Simulation summary

optPBE-vdW run on Al6Cu2AgNi [Cm], (010) facet, film thickness 8.2 Å finished: density of states within about 0.2 eV of the Fermi energy = 0.281 states/eV per atom
r2SCAN meta-GGA run on FeScSi, (100)-oriented film, approximately 10 Å thick, indexed in the ordered unit cell, with Mn on the outermost Fe sites (remark: doubtful: the cell isn't fully relaxed) finished: density of states within about 0.2 eV of the Fermi energy = 0.472 states/eV per atom, spin polarisation of the electronic states near the Fermi level = -3.38 %, highest spin moment of any atom = 3.699 μB
r2SCAN meta-GGA run on In6Y, (100)-oriented film, thickness of about 10 Å, with substitution of the outermost In by Ga finished: density of states within about 0.2 eV of the Fermi energy = 0.442 states/eV per atom
r2SCAN meta-GGA run on Ta2Hf2CN3 [P-3m1] finished: density of states within about 0.2 eV of the Fermi energy = 0.303 states/eV per atom